## a Si dangling bond (backed by three O) near the interface of SiO2 on Si(001) (model 3), 3.6 Å into the amorphous SiO2 from interface 2, total charge 0, reaction: Si-H + HF → Si-F + H2
HISS results
remark: one path at one site in one model; more than one step, with one saddle converged; not checked against measurements
transition-state energy relative to the isolated neutral passivated site and gas-phase HF: 1.51 eV

## N3≡Ga• dangling bond near the SiO2/GaN polar-face interfaces, 0.7 Å into the GaN from interface 1, the Ga face, (0001), of GaN against SiO2, total charge 0, reaction: Ga-H + HF → Ga-F + H2
HSE results
remark: one path at one site in one model; the H2 is bound to the site; an end point may not be fully relaxed; more than one step, with one saddle converged; not checked against measurements
transition-state energy relative to the isolated neutral passivated site and gas-phase HF: 0.28 eV